formula & space group & case & method & remark & result \\
\hline
BaY3Ru & Pmma & (001) surface, 6.6 Å film & HISS & doubtful: it includes the strain energy of another functional's geometry & surface energy 0.55 J/m² \\
LaTaN₂O(010) slab & Pbcm & 8.4 Å film & TM & doubtful: it includes the strain energy of another functional's geometry & surface energy 1.56 J/m² \\
Hf₃Pd₁₂Ag & P4/mmm & neutral Ag_{Hf} defect (site 1 of 2), 32-atom cell, from the pure elements & PET-OMAD-S (machine-learned potential) & - & formation energy 3.49 eV \\
Ba₆ZnHg₂In₃ & Immm & - & r²SCAN & - & density of states within about 0.4 eV of the Fermi level 0.737 states/eV per atom; shear modulus (Hill average) 14.58 GPa; Young's modulus (Hill average) 36.55 GPa; highest zone-centre vibration of the computed cell 91.81 cm⁻¹; energy of mixing from Ba2ZnIn and Ba2HgIn in the Fm-3m structure -0.070 meV/atom; Poisson's ratio (Hill average) 0.254 \\
LaCrF₆ & Fm3̄m & S_{F} defect, 1 in 24 & PBEsol+U & doubtful & net spin moment of the cell 11 μB; largest spin moment on one atom 2.818 μB \\
Co4PdNi & Amm2 & (110) surface, 4.3 Å film & AM05 & - & work function 4.47 eV \\
Co4Pd & R-3m & (10-11) surface, 6.6 Å film & r²SCAN & - & work function 4.58 eV \\
ordered Cs₁.₅K₁.₅H₂F & C2 & - & GGA-PBEsol & - & mean electronic relative permittivity 2.788; long-wavelength refractive index (mean over directions) 1.670 \\
LiH₄PCO₃ & P2₁/c & - & r2SCAN+rVV10 & - & formation energy -1.36 eV per atom \\
LaNbO₄(010) slab & P2/c & 17.0 Å film & r²SCAN & - & surface energy 1.11 J/m² \\
Pb4CdS5 & I4/m & (100) surface, 9.2 Å film & HSE & - & calculated band gap 1.73 eV \\
BaTeO₄(001) slab & P2₁/c & 6.8 Å film & LAK & - & ionization potential 5.62 eV \\
Y₃Pt₁₂Ga & P4/mmm & neutral V_{Pt} defect (site 4 of 5), 32-atom cell & GGA-PBEsol & - & density of states within about 0.4 eV of the Fermi level 0.590 states/eV per atom \\
Cr₂Ta₂C₃ & P1̄ & neutral Crᵢ defect, 35-atom cell, from the pure elements & MACE-MPA-0 (machine-learned potential) & - & formation energy 3.76 eV \\
Sr₂ZrMnO₆ & Fm3̄m & N_{O} defect, 1 in 24 & r²SCAN & not the ground state & net spin moment of the cell 11 μB; largest spin moment on one atom 2.594 μB \\
BiGaTeO₆ & P312 & - & SevenNet-l3i5 (machine-learned potential) & - & lowest optical phonon at the zone centre (negative if imaginary) 95.09 cm⁻¹ \\
Sr₂AgZn₄Ga₃ & C222 & Hg_{Ga} defect (5-fold site), 1 in 9 & r²SCAN & - & density of states within about 0.4 eV of the Fermi level 0.384 states/eV per atom \\
Mg2CdZnO4 & I-42m & (100) surface, 7.1 Å film & r²SCAN & - & surface energy 2.58 J/m² \\
SrAu₂SnS₄(100) slab & I222 & 12.9 Å film & PBEsol+D3(BJ) & - & ionization potential 5.42 eV \\
AgAuCl₄ & C2/c & isolated sheet, 1 layer & r2SCAN+D3(BJ) & doubtful & hole mass (harmonic mean over directions) 2.098 m_e \\
Hf2Zr5C3N4 & Cm & neutral N vacancy (site 4 of 4), 42-atom cell & r²SCAN & - & density of states within about 0.4 eV of the Fermi level 0.217 states/eV per atom \\
PtNi₇Ge₅Si₃ & Pm & Mn_{Ni} defect (site 2 of 7), 1 in 14 & r²SCAN & - & density of states within about 0.4 eV of the Fermi level 0.319 states/eV per atom; spin polarisation near the Fermi level -8.98 %; net spin moment of the cell 2.287 μB; largest spin moment on one atom 2.680 μB \\
FeCo₅Al₆ & Cmmm & - & r2SCAN+rVV10 & - & density of states within about 0.4 eV of the Fermi level 0.274 states/eV per atom \\
Y₄BiTe₃(100) slab & I4/mmm & 6.1 Å film & HSE & doubtful & density of states within about 0.2 eV of the Fermi level 0.477 states/eV per atom \\
Sr₂Sn(001) slab & Pnma & 5.0 Å film & HSEsol & - & electron affinity 1.81 eV \\
Mg₂C₃(100) slab & Pnnm & 15.8 Å film & TASK & - & electron affinity 2.15 eV \\
La₂Pt₅Zn₅ & Pmmm & neutral V_{La} defect (next to 6 Pt and 12 Zn), 24-atom cell, from the pure elements & GGA-PBEsol & - & formation energy 4.26 eV \\
HgZn₂S₂Te(100) slab & Imm2 & 8.0 Å film & HSE & - & ionization potential 6.07 eV \\
HfZrTaS₆ & P312 & isolated sheet, 2 layers & r2SCAN+D3(BJ) & - & cleavage energy 0.40 J/m² \\
AuAg₂In & I4̄m2 & - & GGA-PBEsol & - & lowest optical phonon at the zone centre (negative if imaginary) 81.48 cm⁻¹ \\
K₄BeAs₂ & R3̄m & neutral Be_{As} defect, 49-atom cell & mTASK & - & net spin moment of the cell 3 μB; largest spin moment on one atom 0.504 μB \\
Zr4GeC2S & P-6m2 & (11-20) surface, 6.7 Å film & r²SCAN & - & mean distance to the nearest neighbour 2.288 Å; distance between the film's outermost nuclei 5.564 Å; shortest distance between two atoms 2.160 Å \\